First-principles data

Calculations on a (100) slab of CsLiMgS₂ [I-4m2, no. 119] (6.2 Å film) with SCAN+rVV10 (remark: doubtful: it includes the strain energy of another functional's geometry) yield a surface energy of 0.77 J m-2.